Simulation summary

Compound	Space group	System	Functional	Work function [eV]
Ni5Si	Cmmm	(001) surface, ending in Ni2Si over 3 Ni	DFT (r2SCAN)	4.84
Y3Mg3Ir2Pt	P-62m	(10-10) surface, ending in Y over Ir	DFT (r2SCAN)	3.01